compound  space group  system  functional  mass-weighted displacement ΔQ between the charge states (0/-1) [amu^½ Å]  largest displacement of an atom between the charge states (0/-1) [Å]
3C-carborundum  F-43m  point defect N_i, μ_tot(q = 0) = 1 μB, μ_tot(q = -1) = 0 μB  HISS  3.12  0.42